Computed values

| Crystal | Space group | Method | net magnetization [μ_B/atom] |
|---|---|---|---|
| K$_{4}$GaAl$_{2}$Si$_{3}$O$_{12}$Br | Cc, #9 | r2SCAN | 0.00 |
| Cu$_{2}$Se$_{3}$ | Pmma, #51 | r2SCAN | 0.00 |
| Te3Se | C2/m | rev-vdW-DF2 | 0.00 |
| TaVC | P2/m | r2SCAN+rVV10 | 0.00 |